Calculated properties

Q: What does DFT (PBEsol) give for Zn4CuGaAs (P4/mmm, #123)?
A: The volume per atom is 16 Å³/atom.

Q: What does r2SCAN+rVV10 give for Mg2LiAg (Fm-3m) (on the lattice of Mg2PtAg)?
A: The density of states N(E) averaged over approximately E$_{F}$ ± 0.2 eV is 0.303 states/eV per atom, the Fermi velocity averaged over the Fermi surface is 11.03 10⁵ m/s, the direction-averaged Drude plasma frequency is 7.945 eV and the ⟨ρλ⟩ (orientational average) is 9.102 10⁻¹⁶ Ω m².

Task: estimate the SCAN+rVV10 result for stannite Cu$_{2}$CoGeSe$_{4}$.
Answer: largest local magnetic moment (spin contribution) 2.180 Bohr magnetons

Task: estimate the DFT (PBEsol) result for intermetallic Ca$_{2}$MgNi$_{2}$ (Immm).
Answer: Debye temperature from elastic wave velocities 333.0 K